Calculated properties

formula; space group; theory; remark; result
β-tellurium(I) iodide; -; r2SCAN + SOC; The undoped crystal's own electrons and holes change the coefficient by 10 μV/K or more up to 10¹⁸ per cm³ at 600 K and up to 10¹⁹ at 900 K, and the second set's often at heavier doping and lower temperature too. Those values, of which some even have their sign reversed, hang on the gap, and on giving electrons and holes the same relaxation time. r2SCAN usually makes a gap too narrow. HSE06 gives these bands a gap of 1.11 eV; "intrinsic electrical conductivity in the most conductive direction divided by the relaxation time at 600 K 0.015 ×10¹⁸ per Ω m s; intrinsic electrical conductivity in the most conductive direction divided by the relaxation time at 900 K 0.30 ×10¹⁸ per Ω m s; electrical conductivity divided by relaxation time (undoped, second-best conducting axis, 600 K) 0.0064 ×10¹⁸ per Ω m s; electrical conductivity divided by relaxation time (undoped, second-best conducting axis, 900 K) 0.12 ×10¹⁸ per Ω m s; undoped σ/τ along the least conducting axis at 600 K 0.0019 ×10¹⁸ per Ω m s; undoped σ/τ along the least conducting axis at 900 K 0.030 ×10¹⁸ per Ω m s"
Ge4SiS6; Cc; r2SCAN + SOC; -; "intrinsic electrical conductivity in the most conductive direction divided by the relaxation time at 900 K 0.00033 ×10¹⁸ per Ω m s; electrical conductivity divided by relaxation time (undoped, second-best conducting axis, 900 K) 0.00016 ×10¹⁸ per Ω m s; undoped σ/τ along the least conducting axis at 900 K 0.00013 ×10¹⁸ per Ω m s"
Ga2SiS; I-42d; r2SCAN + SOC; -; "conductivity-to-relaxation-time ratio (undoped, a direction, 900 K) 0.00073 ×10¹⁸ per Ω m s; intrinsic electrical conductivity in the c direction divided by the relaxation time at 900 K 0.00087 ×10¹⁸ per Ω m s"
Hg3BeTe4; P-43m; HSE06 + SOC; -; "σ/τ (undoped, 600 K) 0.0081 ×10¹⁸ per Ω m s; σ/τ (undoped, 900 K) 0.11 ×10¹⁸ per Ω m s"